formula & system & theory & remark & result \\
\hline
V_O with added F near the a-HfO$_2$/a-SiO$_2$ interface & 0.3 Å into the a-HfO$_2$ from interface 1 & TASK & one site in one model; its depth differs with its charge; the same calculation in HSE06 missed its lab check & ε(+1/-1) − E$_{VBM}$, a-HfO$_2$ 3.29 eV \\
H_i point defect near the interface of a-HfO$_2$ on a-Al$_2$O$_3$ & z = 1.9 Å into a-Al$_2$O$_3$ (z = 0 at interface 2), nearest bonded atoms 1 O at q = +1 and 2 Hf at q = -1 & TASK & one site in one model; its depth differs with its charge; the same calculation in HSE06 missed its lab check & ε(+1/-1) − E$_{VBM}$, a-HfO$_2$ 2.90 eV \\
three-coordinated Si defect (2 × Si, 1 × O neighbors) near the interface of Si(001) with HfO$_2$ & 0.6 Å into the silicon from its lower (001) interface with HfO$_2$ (interface 2) & HSE06 & one site in one model; this method failed its lab check & ε(0/-1) − E$_{VBM}$, a-HfO$_2$ 3.86 eV; E$_C$ − E$_t$ (0/-1, a-HfO$_2$) 1.69 eV \\
O vacancy near the interface of amorphous HfO$_2$ on single-layer MoS$_2$ & z = 5.2 Å into a-HfO$_2$ (z = 0 at interface 1), bonding neighbors: 4 Hf & HSE06+D3(BJ) & one site in one model; one charge is only metastable; a nearby site is lower; a lower state of another sort isn't counted; not converged with the cell's size; a lower structure may be missing; this method missed its lab check & ε(+2/0) − E$_{VBM}$, a-HfO$_2$ 3.71 eV; E$_C$ − E$_t$ (+2/0, a-HfO$_2$) 1.84 eV \\